Simulation summary

Formula & Symmetry & System & Method & Remark & ⁴⁷Ti anisotropic hyperfine coupling b (A∥ = a + 2b) [MHz] \\
\hline
wurtzite aluminium nitride & P6$_3$mc & Ti$_\text{Al}$–O$_\text{N}$ complex, charge +1, spin 1/2, about Cs symmetry, nucleus: Ti with 3 N at 1.94 to 2.07 Å and 1 O at 2.10 Å, part of the defect and with the most spin & PBEsol on HSE06 geometries & transition-metal guests' couplings missed their lab check; the orbital term is left out, and may be large & 14.1 \\